Computed values

## trigonal ordered SnS₀.₇₅Se₀.₅Te₀.₇₅ in P3m1, no. 156
vdW-DF results
N(E) within ~0.4 eV of EF: 0.267 states/eV per atom

## monoclinic In₇As₂Sb₅ in C2/m, no. 12, neutral antisite antimony on the arsenic sublattice, 42-atom cell, from the pure elements
DFT (PBEsol) results
defect formation energy: 0.2 eV

## Mg3PdCu in Cmcm, neutral Cu-on-Mg antisite (site 2 of 3), 30-atom cell, from the pure elements
HSE06 hybrid DFT results
remark: doubtful: it includes the strain energy of another functional's geometry
defect formation energy: 0.7 eV

## orthorhombic PbO in Pnma, no. 62, two-dimensional structure, 1 layer
vdW-DF results
E_vac − E_VBM: 4.4 eV

## monoclinic ordered Ga₀.₃₇₅Al₀.₆₂₅P₀.₇₅As₀.₂₅ in Pm, no. 6, neutral missing phosphorus atom (site 1 of 6), 32-atom cell
DFT (PBEsol) results
computed largest gap near EF: 0.540 eV
computed occupied-unoccupied gap: 0.000 eV

## orthorhombic ZnCaBaTe₃ in Cmcm, no. 63
DFT (PBEsol) results
computed largest gap near EF: 1.171 eV
computed occupied-unoccupied gap: 1.171 eV

## rhombohedral CoLa₂CaO₆ in R3̄, no. 148
r²SCAN+rVV10 results
remark: doubtful: the run may have ended in a false, metastable or unconverged electronic or spin state
N(E) within ~0.4 eV of EF: 0.330 states/eV per atom
spin polarization near EF: -98.14 %
highest spin magnetic moment among all atomic sites: 0.797 μB

## Rb2SeCl6 in Fm-3m, W substituting for Se, 1 in 4
r2SCAN meta-GGA results
remark: doubtful: the run may have ended in a false, metastable or unconverged electronic or spin state
substitutional energy: -2.9 eV

## trigonal CdI₂ in P3̄m1, no. 164, two-dimensional structure, 4 layers
DFT-LDA results
E_vac − E_VBM: 6.4 eV

## cubic In₇Y in Fm3̄m, no. 225, gallium dopant on an indium site (next to 12 In), 1 in 28
DFT-LDA results
N(E) within ~0.4 eV of EF: 0.483 states/eV per atom

## (101̄1) trigonal AlMo₂ surface in P3̄m1, no. 164, 11.0 Å film
r2SCAN meta-GGA results
computed Eg: 0.0 eV

## rhombohedral Pt₆Te₇I in R3m, no. 160, far pair
HISS results
N(E) within ~0.4 eV of EF: 0.240 states/eV per atom

## V8Cr in I4/mmm, (100) surface, 17.7 Å film
HSE06 hybrid DFT results
remark: doubtful: it includes the strain energy of another functional's geometry
surface formation energy: 2.5 J m⁻²

## (100) tetragonal PdSrSi₃ surface in I4mm, no. 107, 6.4 Å film
DFT (PBEsol) results
workfunction: 3.9 eV

## V2Bi in I4/mmm
r2SCAN meta-GGA results
N(E) within ~0.4 eV of EF: 0.692 states/eV per atom

## LaPSe in Pnma, neutral La vacancy, 24-atom cell, from the pure elements
DFT (PBEsol) results
defect formation energy: 6.9 eV

## Ga₂Rh₂Y, (100)-oriented film, about 8 Å thick (on the ordered crystal's own axes), with Al for the outermost Ga
DFT (PBEsol) results
N(E) within ~0.2 eV of EF: 0.500 states/eV per atom

## MnFeNi2 in Pmmm, (110) surface, 6.0 Å film
PET-OMat-S (machine-learned potential) results
remark: not the ground state
surface formation energy: 2.0 J m⁻²

## trigonal Ga₃Co₂Ti₃ in P31m, no. 157, neutral missing cobalt atom, 24-atom cell
HSE06 hybrid DFT results
N(E) within ~0.4 eV of EF: 0.371 states/eV per atom

## tetragonal Pb₂BeMgP₄ in I4̄, no. 82
DFT (PBEsol) results
B0: 61 GPa

## TaNbMo2 in P4/mmm, (110) surface, 9.0 Å film
HSE06 hybrid DFT results
N(E) within ~0.2 eV of EF: 0.713 states/eV per atom

## rhombohedral ZnAg₂La in R3̄m, no. 166
DFT-LDA results
N(E) within ~0.2 eV of EF: 0.682 states/eV per atom
mean Fermi velocity ⟨vF⟩: 5.020 10⁵ m/s

## tetragonal Al₃Ni₂Ru₃Ti₂ in P4mm, no. 99
PET-OMat-S (machine-learned potential) results
atomic volume: 13 Å3/atom

## triclinic VTiCrSe₄ in P1, no. 1, neutral missing selenium atom (next to 1 Cr, 2 Ti and 1 V), 35-atom cell
r²SCAN+rVV10 results
N(E) within ~0.4 eV of EF: 0.434 states/eV per atom
spin polarization near EF: 72.94 %
total magnetic moment per cell: 36.97 μB
highest spin magnetic moment among all atomic sites: 3.546 μB